First-principles data

At the the study of adsorption in HSE06+D4 (starting from r2SCAN's structures) level, the (001) Ruddlesden–Popper Sn2Ba3O7 surface (remark: at this coverage) shows a hydrogen adsorption energy E_ads at the HSE06-D4 level of 0.82 eV.